First-principles data

- As in place of Si at the interface of Mo(110) on 4H-SiC(0001), 1.22×10¹⁴ per cm²: HSE06 (remark: a lone dopant may differ; an idealized interface; the same calculation in r2SCAN failed its lab check on Si and Ge) substitutional site energy on the Si site in the interior of 4H-SiC, relative to the main interface site 2.31 eV, substitutional site energy on the silicon sublattice, third atomic layer of 4H-SiC, with the main interface site as zero 1.22 eV, Si-substitutional impurity energy in the first 4H-SiC atomic layer at the interface, with the main interface site as zero 0.00 eV